Calculated properties

According to r²SCAN, HfNiGa (P-62c) has an average interband contribution to Im(ε) in the 800–2500 nm range of 25.